First-principles data

At the r2SCAN on HSE06 geometries level, osmium replacing hafnium in monoclinic hafnium oxide (charge -3, spin 1/2, about C1 symmetry, nucleus: O with 3 Hf at 2.05 to 2.14 Å, 3.21 Å from the atom with the most spin) (remark: this charge is never the stable one) shows a ¹⁷O quadrupole coupling constant of 0.82 MHz and a spin density integrated over the atom's Voronoi cell of 0.006 electrons. At the r2SCAN on HSE06 geometries level, a pair made of an oxygen monovacancy and calcium replacing aluminum in corundum (alumina) (charge +2, spin 1/2, about C1 symmetry, nucleus: O with 4 Al at 1.86 to 2.00 Å, 2.61 Å from the atom with the most spin) shows a ¹⁷O quadrupole coupling constant of 2.21 MHz and a spin density integrated over the atom's Voronoi cell of 0.033 electrons. At the r2SCAN on HSE06 geometries level, a pair made of germanium replacing zirconium and fluorine replacing oxygen in monoclinic zirconia (charge 0, spin 1/2, on the O site with 3 Zr at a mean 2.09 Å, about C1 symmetry, nucleus: O with 3 Zr at 2.12 to 2.24 Å and 1 Ge at 2.23 Å, 2.23 Å from the atom with the most spin) (remark: this charge is never the stable one) shows a ¹⁷O quadrupole coupling constant of -1.75 MHz and a spin density integrated over the atom's Voronoi cell of 0.104 electrons. At the r2SCAN on HSE06 geometries level, Be on Ga's site next to Ti on Ga's site in β-Ga2O3 (C2/m) (charge +1, spin 1/2, on the Ga site with 4 O at a mean 1.84 Å and the Ga site with 6 O at a mean 2.00 Å, about Cs symmetry, nucleus: O with 1 Be at 1.92 Å and 2 Ga at 2.10 Å, with the most spin) shows a ¹⁷O quadrupole coupling constant of -12.7 MHz and a spin density integrated over the atom's Voronoi cell of 0.839 electrons. According to r2SCAN on HSE06 geometries, a pair made of a hafnium monovacancy and tungsten replacing hafnium in HfZrO4 (HZO) (Pc, No. 7) (polar orthorhombic phase, Hf and Zr in alternate (001) planes, charge -3, spin 1/2, about C1 symmetry, nucleus: O with 1 W at 1.82 Å and 1 Zr at 2.13 Å, 1.82 Å from the atom with the most spin) has a ¹⁷O quadrupole coupling constant of 3.03 MHz and a spin density integrated over the atom's Voronoi cell of 0.064 electrons.